- zinc-blende lithium iodide (space group F-43m, #216): PBEsol transverse sound velocity v_t of the polycrystalline aggregate 1.149 km s⁻¹, Debye temperature (elastic) 121.8 K; vs expt.: LiI (Fm-3m): Debye temperature 176 K (from elastic constants); LiI (NaCl structure, Fm-3m): transverse speed of sound 1.609 km/s (polycrystal, derived from elastic constants and density, VRH average)
- Ga2PN (space group P-4m2): PBEsol transverse sound velocity v_t of the polycrystalline aggregate 3.655 km s⁻¹, Debye temperature (elastic) 486.7 K